Computed values

1. bare Rh(111), F atom (bonded to 3 Rh of the surface; one of 2 alike) of reacted ClF3 (split into Cl (on Rh) and 3 × F (on Rh)), coverage 1.01 per nm²: PBEsol ΔSCF on r2SCAN+rVV10 geometries (remark: its lab check passed, but had no case like this; other products may be lower) core-level F 1s binding energy (from the Fermi level, calibrated to one measured line) 682.79 eV
2. diamond-cubic Ge [Fd-3m], substitutional Re impurity (Re_Ge), total spin moment of 1 μB in the 0 charge state and 0 μB in the -1 charge state: r2SCAN meta-GGA (remark: one charge would lose its carrier to a band; such barriers missed their lab check, and real ones can be far lower) classical capture barrier from the configuration-coordinate curves (electron capture at charge 0) 1.07 eV, Marcus capture barrier (electron capture at charge 0) 1.34 eV, classical capture barrier from the configuration-coordinate curves (hole capture at charge -1) 0.05 eV, Marcus capture barrier (hole capture at charge -1) 0.05 eV
3. gas-phase reaction Hf(CH3O)(MeCp)2(CH3) + C6H5OH → Hf(OC6H5)(MeCp)2(CH3) + CH3OH, second reactant: a molecular model of a phenolic hydroxyl; surface modeled: an oxidised carbon mask, or a resist: PW6B95-D3(BJ)//ωB97X-D3(BJ) (remark: not checked against measurements) activation enthalpy at 298 K (from separated reactants, singlet path) -6.0 kJ/mol
4. initially clean Cu(110) after adsorption of 11.2 N atoms per nm², in-plane supercell area: 0.72 nm2: r2SCAN+rVV10 (remark: a rebuilt layer, which a real surface needn't reach) mean Bader charge before the modification (surface Cu bonded to 2 N of the added atoms) 0.00 e, mean Bader charge after the modification (surface Cu bonded to 2 N of the added atoms) 0.50 e, mean length of the intact back bonds to Cu before the modification (surface Cu bonded to 2 N of the added atoms) 2.498 Å, mean length of the intact back bonds to Cu after the modification (surface Cu bonded to 2 N of the added atoms) 2.642 Å
5. amorphous Al2O3 with 7.2 OH per nm², reaction MoCl5 → MoCl5* (between the inhibitors) at a full inhibitor layer of bis(dimethylamino)dimethylsilane (bound by SiMe2(NMe2)2 + H* → SiC4H12N* + C2H7N; 1.8 per nm²), 1.11 nm² cell, gas at 10 Pa: transition-state theory on rev-vdW-DF2//r2SCAN+rVV10 (remark: not checked against measurements; from a constrained structure, not a true saddle; one patch of a glass that a learned potential made; the product can fall back, so it assumes a further step that takes 1 s; the slab has a lower form; the top may be a constrained point on the way into the layer; with estimated vibrations) log10 of the net rate per site in s⁻¹, ignoring competing reactions (250 °C) -2.5, log10 of the net rate per site in s⁻¹, ignoring competing reactions (400 °C) -5.4, log10 of the net rate per site in s⁻¹, ignoring competing reactions (550 °C) -7.2
6. gas-phase reaction SnMe3(SiCl3) → SnMe3 + SiCl3: a collision-limit estimate on r2SCAN-D4//PBE0-D3(BJ) (remark: not checked against measurements) log10 of an upper bound on the high-pressure rate constant in s⁻¹ (200 °C) -10.2, log10 of an upper bound on the high-pressure rate constant in s⁻¹ (300 °C) -5.0, log10 of an upper bound on the high-pressure rate constant in s⁻¹ (400 °C) -1.4
7. transition state in the aqueous oxidation of the Ge-Ge bond of Ge(GeH3)(SiH3)(OH)-GeH3 (a cluster model of SiGe) by peracetic acid, 3 further explicit waters, etchant at 1 mol/L, one-step oxidation; at this point: 3 Ge-O bonds form, Ge-Ge breaks and O-O breaks: B3LYP-D4/C-PCM Ge-Ge distance (bond to the leaving group) 2.610 Å, magnitude of the imaginary frequency 527 cm-1, Ge-O distance (forming bond) 2.289 Å, angle between the forming bond and the bond to the leaving group 59 degrees
8. breakup of surface-bound H2 into 2 adsorbed H on Al3Ta(110) terminated by Al: RPBE//rev-vdW-DF2 activation barrier from the adsorbed reactant 1.08 eV, energy of the transition state relative to the gas-phase reactant 1.09 eV
9. thermal ALD of Ru on Ru(0001) from RuF5, then HCOOH, doses: 10 Pa for 2 s then 100 Pa for 10 s, with 5 s purges: a mean-field microkinetic model on RPBE//rev-vdW-DF2 (worse than guessing on published processes) (remark: this model missed its lab check; no growth of Ru; that may be false, as this functional puts deposition too far uphill) net Ru growth per cycle (100 °C) 0.00 atoms/nm², net Ru growth per cycle (200 °C) 0.00 atoms/nm², net Ru growth per cycle (300 °C) 0.00 atoms/nm², net Ru growth per cycle (400 °C) 0.00 atoms/nm²
10. Ca + Kr system (two neutral atoms in free space), lowest state found, referenced to the free atoms: scalar-relativistic r2SCAN (remark: not checked against measurements) interaction energy (0.6 Å apart) 747.6 eV, interaction energy (0.7 Å apart) 468.7 eV, interaction energy (0.8 Å apart) 308.6 eV, interaction energy (0.9 Å apart) 206.5 eV, interaction energy (1 Å apart) 138.5 eV, interaction energy (1.1 Å apart) 95.32 eV
11. Sc4Ir7Ge6 [Im-3m], r2SCAN structure: r2SCAN+SOC product ρλ of resistivity and mean free path (constant mean free path) 25.6 ×10⁻¹⁶ Ω m²
12. C [Fd-3m], As on C's site next to B on C's site, charge 0, atom: As with 3 C at 1.77 Å and 1 B at 1.78 Å, part of the defect: r2SCAN ΔSCF (remark: such values missed their lab check) core-level As 3d binding-energy shift (relative to As on C's site at charge +1) -1.85 eV, initial-state part of the As 3d shift (relative to As on C's site at charge +1) -1.88 eV, final-state (screening) part of the As 3d shift (relative to As on C's site at charge +1) 0.03 eV
13. rutile SnO2 [P4_2/mnm], O-site C (C_O), charge -1, spin 1/2, about C2v symmetry, nucleus: O with 3 Sn at 1.99 to 2.12 Å, 2.72 Å from the atom with the most spin: HSE06 hybrid DFT net p spin on the atom (in its PAW sphere) 0.001 electrons
14. initially clean W(110) after adsorption of 7.1 O atoms per nm², in-plane supercell area: 0.85 nm2: r2SCAN+rVV10 (remark: this method missed its lab check on level shifts) work function 5.14 eV, change in work function from the unmodified surface 0.20 eV
15. amorphous multicomponent oxide with In, Ga and Zn cations in a mole ratio of 2:1:1, Zn atom (bonded to 4 O; 3.30 Å from the defect) at an O vacancy holding two H (charge 0; as two H on metals; the missing O was bonded to 1 In, 1 Ga and 2 Zn; nearest metals In at 1.9 Å, Ga at 2.0 Å, Zn at 2.1 Å, Zn at 2.2 Å and Zn at 3.6 Å): LAK on r2SCAN geometries (remark: such values missed their lab check; a learned potential made the glass) quadrupole coupling C_Q of ⁶⁷Zn 18.0 MHz
16. interstitial O in amorphous In-Zn oxide (In:Zn = 2:1), at a site where it rests at charge 0 as a peroxide ion, with O bonded to In at 2.18 Å, In at 2.28 Å, In at 2.38 Å, In at 2.59 Å, and O bonded to In at 2.23 Å, In at 2.33 Å, In at 2.49 Å: HSE06 (relaxed in HSE06) (remark: a learned potential made the glass; not checked against measurements, and a related check on crystals missed; one site in one model; a lower form of another sort isn't counted) transition level below conduction band (0/-1) 0.29 eV, transition level below conduction band (-1/-2) 1.10 eV, transition level above valence band (0/-1) 1.70 eV, transition level above valence band (-1/-2) 0.90 eV
17. Ge(OMe)4 adsorbed on α-cristobalite SiO2(101) with 4.9 single silanols per nm², molecular adsorption, coverage 0.61 nm⁻²: r2SCAN+rVV10 (remark: this method missed its lab check) adsorption energy (negative if bound) -1.13 eV
18. Ti(CH3)Cl2···HCl product complex formed by gas-phase abstraction from Ti(CH3)Cl3 by atomic hydrogen, calculated as a doublet: ωB97M-V//ωB97X-D3(BJ) (remark: not checked against measurements) enthalpy at 298 K relative to the separated reactants -78.3 kJ/mol
19. gas-phase reaction Ta(nBu)Cl4 → TaCl4 + nBu: a collision-limit estimate on CCSD(T)//PBE0-D3(BJ) (remark: not checked against measurements) log10 of an upper bound on the high-pressure rate constant in s⁻¹ (200 °C) -4.2, log10 of an upper bound on the high-pressure rate constant in s⁻¹ (300 °C) 0.1, log10 of an upper bound on the high-pressure rate constant in s⁻¹ (400 °C) 3.1
20. bixbyite In2O3 [Ia-3], O interstitial (O_i), energetically preferred configuration in each charge state: r2SCAN meta-GGA (remark: not checked against measurements) lowest principal value of the elastic dipole (positive if it expands the crystal) (charge +2, Fermi level at the valence band top) 7.3 eV, middle principal value of the elastic dipole (positive if it expands the crystal) (charge +2, Fermi level at the valence band top) 12.1 eV, highest principal value of the elastic dipole (positive if it expands the crystal) (charge +2, Fermi level at the valence band top) 17.1 eV
21. bare NiAl(110), O atom (bonded to 2 Al and Ni of the surface; one of 2 alike) of reacted O2 (split into 2 × O (on Al and Ni)), coverage 1.08 per nm²: PBEsol ΔSCF on r2SCAN+rVV10 geometries (remark: its lab check passed, but had no case like this; other products may be lower) core-level O 1s binding energy (from the Fermi level, calibrated to one measured line) 529.93 eV
22. reaction Al(N(CH3)2)(C2H5)* → Al(N(CH3)2)* + C2H5* on Al/Sc-terminated Al3Sc(111): RPBE//rev-vdW-DF2 activation barrier from the adsorbed reactant 1.24 eV
23. wurtzite AlN [P63mc], As on Al's site, charge -1, spin 1/2, about Cs symmetry, nucleus: Al with 4 N at 1.87 to 1.88 Å, 3.2 Å from the atom with the most spin, mean of 2 alike: r2SCAN on HSE06 geometries (remark: this charge is never the stable one) quadrupole coupling eQVzz/h of ²⁷Al 2.75 MHz, net spin on the atom (in its Voronoi cell) 0.003 electrons
24. bare (100)-oriented TiN surface, ordered monolayer of the carboxylic acid C13H10O2 (R-COOH → RCOO* + ½ H2, R = biphenyl-4-yl), coverage 3.2 molecules nm⁻², 2 per surface cell: rev-vdW-DF2 (remark: not checked against measurements) reaction energy per molecule (from the uncoated surface and the gas, negative if favourable) -2.79 eV, reaction energy per area (from the uncoated surface and the gas, negative if favourable) -8.9 eV/nm², work function of the uncoated surface 3.19 eV